First-principles data

PBEsol gives a neutral iridium vacancy defect in IrKS2 (No. 166) (28-atom cell, from the pure elements) a defect formation enthalpy ΔHf of 2.8 eV.

PBEsol gives a neutral Ru vacancy (next to 7 Al, 6 Ru and 1 Ta) in TaRu6Al5 (Cmmm) (36-atom cell, from the pure elements) a defect formation enthalpy ΔHf of 2.0 eV.

HSE06 predicts that a neutral germanium vacancy defect (site 6 of 13) in ordered Sn0.1875Ge0.8125 (No. 8) (48-atom cell, Ge-rich) (remark: doubtful: it includes the strain energy of another functional's geometry) has a defect formation enthalpy ΔHf of 2.4 eV.

r²SCAN predicts that a neutral molybdenum vacancy defect (site 3 of 3) in C2Mo3N2Ti (No. 156) (32-atom cell, from the pure elements) (remark: doubtful) has a defect formation enthalpy ΔHf of 3.3 eV.

PBEsol gives a neutral Cd-on-Ga antisite in CuCd2GaS4 (Cm) (32-atom cell, from the pure elements) a defect formation enthalpy ΔHf of 0.5 eV.

r²SCAN+rVV10 predicts that a neutral Fe vacancy in Ra2FeTaO6 (Fm-3m) (40-atom cell, from the pure elements) (remark: not the ground state) has a defect formation enthalpy ΔHf of 8.2 eV.

LAK predicts that neutral nitrogen at an interstitial site in cubic Laves phase Ir2Yb (24-atom cell, Ir-rich) (remark: doubtful: it includes the strain energy of another functional's geometry) has a defect formation enthalpy ΔHf of 0.9 eV.

r²SCAN+rVV10 predicts that a neutral Ga vacancy (site 4 of 5) in Ga5Al2Sb7 (R3m) (42-atom cell, from the pure elements) (remark: doubtful) has a defect formation enthalpy ΔHf of 2.4 eV.

HSE06 predicts that a neutral gallium antisite on the arsenic site in AsGaNa (No. 12) (36-atom cell, from the pure elements) (remark: doubtful: it includes the strain energy of another functional's geometry) has a defect formation enthalpy ΔHf of 2.3 eV.

HSE06 gives a neutral Sb-on-Cd antisite in CsKCd2Sb2 (P-3m1) (24-atom cell, from the pure elements) (remark: doubtful: it includes the strain energy of another functional's geometry) a defect formation enthalpy ΔHf of 1.2 eV.

PBEsol gives a neutral aluminum antisite on the indium site (site 4 of 4) in AlIn2PSb2 (No. 156) (48-atom cell, from the pure elements) a defect formation enthalpy ΔHf of -0.4 eV.

PET-MAD-S 1.6 (machine-learned potential) gives a neutral platinum vacancy defect (site 3 of 4) in Mg2Pt9Sn (No. 123) (24-atom cell, from the pure elements) a defect formation enthalpy ΔHf of 1.7 eV.

HSE06 gives a neutral titanium antisite on the antimony site in Sb2TaTi5 (No. 115) (32-atom cell, from the pure elements) (remark: doubtful: it includes the strain energy of another functional's geometry) a defect formation enthalpy ΔHf of 1.4 eV.

LDA predicts that a neutral nitrogen vacancy defect (site 3 of 3) in Al2Ga2N3P (No. 160) (32-atom cell, from the pure elements) (remark: doubtful: it includes the strain energy of another functional's geometry) has a defect formation enthalpy ΔHf of 4.2 eV.

HSE06+D3(BJ) predicts that a neutral hafnium vacancy defect (site 1 of 3) in Hf3Pt2S3Se7 (No. 156) (45-atom cell, from the pure elements) (remark: doubtful: it includes the strain energy of another functional's geometry) has a defect formation enthalpy ΔHf of 8.8 eV.

r²SCAN+D4 predicts that a neutral S-on-Se antisite (next to 3 Hg and 1 Zn) in HgZnSSe (Pm) (32-atom cell, from the pure elements) has a defect formation enthalpy ΔHf of -0.2 eV.

PET-MAD-S 1.6 (machine-learned potential) gives a neutral selenium vacancy defect (site 6 of 7) in Se7TaTeW3 (No. 156) (48-atom cell, from the pure elements) (remark: doubtful: it includes the strain energy of another functional's geometry) a defect formation enthalpy ΔHf of 3.6 eV.

PBEsol predicts that a neutral iridium antisite on the sulfur site (site 2 of 2) in CuIrS2 (No. 11) (32-atom cell, from the pure elements) has a defect formation enthalpy ΔHf of 4.1 eV.

HSE06 predicts that a neutral calcium antisite on the tungsten site in B6CaW2 (No. 71) (27-atom cell, from the pure elements) (remark: doubtful: it includes the strain energy of another functional's geometry) has a defect formation enthalpy ΔHf of 4.0 eV.

HSE06 predicts that a neutral phosphorus antisite on the lead site in KPPb (No. 186) (24-atom cell, from the pure elements) (remark: doubtful: it includes the strain energy of another functional's geometry) has a defect formation enthalpy ΔHf of 1.0 eV.

r²SCAN gives a neutral silicon vacancy defect (9-fold site) in Ni4Si4Ti3 (No. 12) (33-atom cell, from the pure elements) a defect formation enthalpy ΔHf of 3.5 eV.

PET-MAD-S 1.6 (machine-learned potential) gives a neutral Sc vacancy (site 2 of 2) in YSc7N8 (Fm-3m) (32-atom cell, from the pure elements) a defect formation enthalpy ΔHf of 9.6 eV.

MACE-MPA-0 (machine-learned potential) gives a neutral tellurium vacancy defect (site 2 of 4) in Mo3Te8Ti (No. 8) (24-atom cell, from the pure elements) (remark: doubtful: it includes the strain energy of another functional's geometry) a defect formation enthalpy ΔHf of 2.4 eV.

r²SCAN predicts that neutral interstitial calcium in CaLaPt4Sn2 (No. 187) (32-atom cell, from the pure elements) has a defect formation enthalpy ΔHf of 0.6 eV.

HSE06 predicts that a neutral C vacancy in HfTa3C2 (P63/mmc) (48-atom cell, from the pure elements) (remark: doubtful: it includes the strain energy of another functional's geometry) has a defect formation enthalpy ΔHf of 1.9 eV.

LDA gives a neutral nitrogen antisite on the arsenic site in ordered In1.5Ga0.5NAs (No. 38) (32-atom cell, from the pure elements) (remark: doubtful: it includes the strain energy of another functional's geometry) a defect formation enthalpy ΔHf of 0.1 eV.

SevenNet-l3i5 (machine-learned potential) gives a neutral aluminum antisite on the tantalum site (site 2 of 2) in AlLaO8Ta2 (No. 8) (24-atom cell, from the pure elements) a defect formation enthalpy ΔHf of 4.6 eV.

PBEsol predicts that a neutral As-on-P antisite (site 2 of 4) in Ga7P4As3 (Cm) (42-atom cell, from the pure elements) has a defect formation enthalpy ΔHf of 0.2 eV.

r²SCAN predicts that neutral interstitial barium in Ba2N2Zn (No. 139) (25-atom cell, from the pure elements) has a defect formation enthalpy ΔHf of 2.9 eV.

r²SCAN gives neutral nitrogen at an interstitial site in In2MgRh (No. 63) (24-atom cell, from the pure elements) a defect formation enthalpy ΔHf of 0.7 eV.

MACE-MPA-0 (machine-learned potential) predicts that a neutral oxygen vacancy defect (site 1 of 8) in GeO4Ti (No. 8) (36-atom cell, from the pure elements) has a defect formation enthalpy ΔHf of 3.8 eV.

r²SCAN+D3(BJ) predicts that neutral hydrogen at an interstitial site in ordered In0.375Ga0.5Al0.125As (No. 38) (32-atom cell, from the pure elements) (remark: doubtful: it includes the strain energy of another functional's geometry) has a defect formation enthalpy ΔHf of 1.6 eV.